Simulation summary

optB88-vdW//r²SCAN+rVV10 gives the reaction HfCl4 → HfCl3* + Cl* at a full inhibitor layer of 1-octanethiol (bound by OctSH → C8H17S* + ½ H2; 5.7 per nm²), less one molecule per cell, on bare Ru(0001) slab (supercell area of 1.57 nm²) (remark: not checked against measurements; the reference layer relaxed to a lower form) a reaction energy (from the separated reactants to the adsorbed products) of -1.01 eV.
transition-state theory on optB88-vdW//r²SCAN+rVV10 gives the reaction MoO2Cl2 → MoOCl2* + O* at a full inhibitor layer of pyridine (bound by pyridine → C5H4N* + ½ H2; 5.2 per nm²) on bare cubic TaN(100), distorted (1.54 nm² cell, gas at 10 Pa) (remark: not checked against measurements; the adsorbed precursor is ionized, so this holds only at about one per cell; the ideal slab's distortion is peculiar to this cell; the reference layer relaxed to a lower form; with estimated vibrations) a Arrhenius activation energy of the reaction from the adsorbed state (400 °C) of 1.77 eV, a log10 of the rate constant of the reaction from the adsorbed state in s⁻¹ (400 °C) of -3.4 and a log10 of the forward rate per site in s⁻¹, ignoring the reverse reaction (400 °C) of -7.6.
transition-state theory on r²SCAN+rVV10 gives the reaction Ru(tmm)(CO)3 → Ru(tmm)(CO)2* + CO (Ru(tmm)(CO)3 = tricarbonyl(trimethylenemethane)ruthenium) at a full inhibitor layer of aniline (bound by aniline + OH* → C6H6N* + H2O; 3.6 per nm²) on wurtzite-structure (B4) CoO(0001) with 5.7 bridging OH per nm², standing in for the native oxide of cobalt (1.40 nm² supercell, gas pressure 10 Pa) (remark: not checked against measurements; from a constrained structure, not a true saddle; with estimated vibrations) a log10 of the prefactor of the reaction from the adsorbed state in s⁻¹ (250 °C) of 13.0 and a log10 of the rate constant of the reaction from the adsorbed state in s⁻¹ (250 °C) of -10.6.
transition-state theory on r²SCAN+rVV10 gives H2O adsorbed on a full inhibitor layer of iodoethane (bound by EtI → C2H5* + I*; 1.7 per nm²) on amorphous HfO2 with 6.7 OH per nm² (1.19 nm² cell) (remark: this method missed its lab check on layers' densities and losses; one patch of a glass that a learned potential made) a Arrhenius activation energy of molecular desorption (250 °C) of 0.77 eV, a log10 of the prefactor of molecular desorption in s⁻¹ (250 °C) of 16.2, a log10 of the rate constant of molecular desorption in s⁻¹ (150 °C) of 6.9, a log10 of the rate constant of molecular desorption in s⁻¹ (250 °C) of 8.7, a log10 of the rate constant of molecular desorption in s⁻¹ (350 °C) of 9.9 and a log10 of the rate constant of molecular desorption in s⁻¹ (450 °C) of 10.7.
rev-vdW-DF2//r²SCAN+rVV10 predicts that the reaction Hf(MeCp)2Me(OMe) → Hf(MeCp)2Me* + OMe* (Hf(MeCp)2Me(OMe) = methoxo(methyl)bis(methylcyclopentadienyl)hafnium) on clean NiAl(110) surface (supercell area of 0.92 nm²) (remark: r2SCAN+rVV10 missed its lab check on barriers; a lower path may exist; crowded by its periodic images) has an activation barrier (from the adsorbed state) of 1.29 eV and a transition-state energy (relative to the separated reactants) of 0.24 eV.
transition-state theory on optB88-vdW//r²SCAN+rVV10 predicts that the reaction [C4H9S]* + Al(iBu)3 → iBu* + [C4H9S]Al(iBu)2 (Al(iBu)3 = triisobutylaluminium) at a full inhibitor layer of butanethiol (bound by BuSH → C4H9S* + ½ H2; 6.1 per nm²), less one molecule per cell, on bare W(110) (1.48 nm² cell, gas at 10 Pa) (remark: not checked against measurements; from a constrained structure, not a true saddle; the final products' energy is unknown; the reference layer relaxed to a lower form; with estimated vibrations) has a log10 of the net rate per site in s⁻¹, ignoring competing reactions (150 °C) of -47.4, a log10 of the net rate per site in s⁻¹, ignoring competing reactions (250 °C) of -39.1 and a log10 of the net rate per site in s⁻¹, ignoring competing reactions (350 °C) of -33.4.
transition-state theory on rev-vdW-DF2//r²SCAN+rVV10 gives the reaction Ru(tmm)(CO)3 → Ru(tmm)(CO)2* + CO* (Ru(tmm)(CO)3 = tricarbonyl(trimethylenemethane)ruthenium) at a full inhibitor layer of 1,3-diisopropylimidazol-2-ylidene (bound by IiPr → C9H15N2* + ½ H2; 1.7 per nm²) on clean TiN(100) surface (1.78 nm² supercell, gas pressure 10 Pa) (remark: not checked against measurements; from a constrained structure, not a true saddle; its electronic state is in doubt; the product can fall back, so it assumes a further step that takes 1 s; with estimated vibrations) a log10 of the net rate per site in s⁻¹, ignoring competing reactions (150 °C) of -15.3, a log10 of the net rate per site in s⁻¹, ignoring competing reactions (250 °C) of -15.0 and a log10 of the net rate per site in s⁻¹, ignoring competing reactions (350 °C) of -14.7.
transition-state theory on optB88-vdW//r²SCAN+rVV10 predicts that the reaction Hf(NMe2)4 → Hf(NMe2)3* + NMe2* (Hf(NMe2)4 = tetrakis(dimethylamido)hafnium) at a full inhibitor layer of aniline (bound by aniline → C6H6N* + ½ H2; 3.7 per nm²), less one molecule per cell, on bare Cu(110) slab (1.08 nm² supercell, gas pressure 10 Pa) (remark: not checked against measurements; the product can fall back, so it assumes a further step that takes 1 s; with estimated vibrations) has a log10 of the net rate per site in s⁻¹, ignoring competing reactions (150 °C) of -6.2, a log10 of the net rate per site in s⁻¹, ignoring competing reactions (250 °C) of -8.5 and a log10 of the net rate per site in s⁻¹, ignoring competing reactions (350 °C) of -10.0.
r²SCAN+rVV10 gives bis(ethylbenzene)molybdenum adsorbed on a-SiO₂ surface terminated by 4.1 Si-CH₃ nm⁻² (supercell area of 1.45 nm²) (remark: not checked against measurements; one patch of a glass that a learned potential made; the slab may have a lower form) a molecular adsorption energy (negative if bound) of -0.71 eV.
transition-state theory on r²SCAN+rVV10 predicts that H2 adsorbed on a full inhibitor layer of HCOOH (bound by HCOOH → CHO2* + ½ H2; 7.2 per nm²) on bare Mo(110) slab (1.54 nm² supercell, gas pressure 10 Pa) (remark: this method missed its lab check on layers' densities and losses) has a log10 of the equilibrium fractional coverage by the intact molecule, ignoring reactions (250 °C) of -7.8.
transition-state theory on r²SCAN+rVV10 predicts that the reaction Ru(chd)(CO)2* + H2 → Ru(chd)(CO)(H2)* + CO on amorphous Al₂O₃ surface with 7.2 OH per nm², after dissociative adsorption Ru(chd)(CO)₃ → Ru(chd)(CO)₂* + CO (1.11 nm² supercell, gas pressure 10 Pa) (remark: not checked against measurements; one patch of a glass that a learned potential made; the ligand could probably leave far faster unaided; the slab has a lower form) has a log10 of the net rate per site in s⁻¹, ignoring competing reactions (150 °C) of -16.5, a log10 of the net rate per site in s⁻¹, ignoring competing reactions (250 °C) of -12.4, a log10 of the net rate per site in s⁻¹, ignoring competing reactions (350 °C) of -9.6 and a log10 of the net rate per site in s⁻¹, ignoring competing reactions (450 °C) of -7.5.
r²SCAN+rVV10 gives the reaction N-H* + Hf(NMe2)4 → N-Hf(NMe2)3* + HNMe2 (Hf(NMe2)4 = tetrakis(dimethylamido)hafnium) at a full inhibitor layer of 1,2-ethanedithiol (bound by ethanedithiol + NH2* → C2H5S2* + NH3; 3.4 per nm²), less one molecule per cell, on NH₂/NH-terminated amorphous Si₃N₄ (4.3 NH₂/nm², 4.3 NH/nm²) (supercell area of 1.16 nm²) (remark: one patch of a glass that a learned potential made; the reference layer relaxed to a lower form; the slab has a lower form) a Bader charge of the reacting Hf atom at the transition state of 2.49 e.
r²SCAN+rVV10 gives the reaction O-[C6H11]* + Hf(NMe2)4 → O-Hf(NMe2)3* + [C6H11]NMe2 (Hf(NMe2)4 = tetrakis(dimethylamido)hafnium) at a full inhibitor layer of 3-hexyne (bound by hexyne + H* → C6H11*; 2.7 per nm²), less one molecule per cell, on a-MoO₃ surface (4.1 OH nm⁻²) representing the native oxide of molybdenum (supercell area of 1.46 nm²) (remark: not checked against measurements; one patch of a glass that a learned potential made) a reaction energy (from the separated reactants to the adsorbed products) of -1.68 eV and a reaction energy (from the separated reactants to the separated products) of -1.48 eV.
optB88-vdW//r²SCAN+rVV10 predicts that the reaction Ru(tmm)(CO)3 → Ru(tmm)(CO)2* + CO* (Ru(tmm)(CO)3 = tricarbonyl(trimethylenemethane)ruthenium) at a full inhibitor layer of trimethoxy(propyl)silane (bound by Si(nPr)(OMe)3 → SiC6H15O3* + ½ H2; 1.4 per nm²) on bare Co(0001) slab (supercell area of 1.47 nm²) (remark: not checked against measurements; from a constrained structure, not a true saddle; the inhibitors move aside, over an unknown barrier) has a transition-state energy (relative to the separated reactants) of -2.34 eV.
r²SCAN+rVV10 gives Mo(CO)6 adsorbed on Si₀.₅Ge₀.₅(100) terminated with OH on the Si atom and H on the Ge atom of every dimer, on alternate sides of the row (supercell area of 1.22 nm²) (remark: one random arrangement of the alloy) a shortest distance from the molecule's O to the surface's H of 2.26 Å.
optB88-vdW//r²SCAN+rVV10 gives the reaction O-H* + Mo(NMe2)4 → O-Mo(NMe2)3* + HNMe2 (Mo(NMe2)4 = tetrakis(dimethylamido)molybdenum) on model Ru native oxide: disordered RuO₂ overlayer on Ru(0001), 3.8 OH per nm² (supercell area of 1.57 nm²) (remark: r2SCAN+rVV10 missed its lab check on barriers; a lower path may exist; includes a change of the surface's moments; includes a rearrangement of the surface; its electronic state is in doubt; one patch of a glass that a learned potential made) an activation barrier (from the adsorbed state) of -0.13 eV.